DFT results

r2SCAN+rVV10 with HSE06 band edges predicts that Pm-3m RbMnF3(100) on Amm2 BaTiO3(100) has a valence band lineup (RbMnF$_3$ measured from BaTiO$_3$) of 0.0479 eV and a conduction band lineup (RbMnF$_3$ measured from BaTiO$_3$) of 2.02 eV.
r2SCAN+rVV10 with HSE06 band edges gives P-3m1 MgBr2(0001) on R-3m YOF(0001) a valence band lineup (MgBr$_2$ measured from YOF) of -0.600 eV and a conduction band lineup (MgBr$_2$ measured from YOF) of -1.80 eV.
r2SCAN+rVV10 gives a BaWO$_4$(001) (I4$_1$/a)/NaCl(100) (Fm$\bar{3}$m) junction a work of separation of 0.607 J m⁻², a shortest interatomic distance across the interface of 2.30 Å and a potential step due to the interface dipole of 0.245 eV.
r2SCAN+rVV10 with HSE06 band edges gives the NaMgF$_3$(001) (Pnma)/LaFeO$_3$(100) (Pnma) interface a valence band lineup (NaMgF$_3$ measured from LaFeO$_3$) of -3.92 eV and a conduction band lineup (NaMgF$_3$ measured from LaFeO$_3$) of 2.03 eV.
r2SCAN meta-GGA predicts that a triclinic NbW$_9$(012) slab [P$\bar{1}$, no. 2] has an electron work function of 4.77 eV.
r2SCAN+rVV10 with HSE06 band edges predicts that the Na$_2$O(110) (Fm$\bar{3}$m)/CuAlO$_2$(10$\bar{1}$0) (P6$_3$/mmc) interface has a valence band lineup (Na$_2$O measured from CuAlO$_2$) of -1.34 eV and a conduction band lineup (Na$_2$O measured from CuAlO$_2$) of -1.25 eV.
r2SCAN+rVV10 with HSE06 band edges gives the Ru(10$\bar{1}$1) (P6$_3$/mmc)/LiTaO$_3$(11$\bar{2}$0) (R3c) interface (remark: this method failed a lab check: a barrier's change between two metals on one substrate) a φ$_{Bn}$ of 1.52 eV and a φ$_{Bp}$ of 3.73 eV.
r2SCAN+rVV10 gives P-3m1 SnSe2(0001) on Pa-3 MgSe2(100) a work of separation of 0.245 J m⁻², a shortest interatomic distance across the interface of 3.24 Å and a potential step due to the interface dipole of 0.0837 eV.